{"formula": "LiBaF3", "sg": "Pm-3m", "xc": "r2SCAN meta-GGA", "distance to the next valence band [eV]": 0.00}
{"formula": "L12 ScPt3", "xc": "r2SCAN meta-GGA", "permittivity at 633 nm (ε1)": 22, "permittivity at 633 nm (ε2)": 26}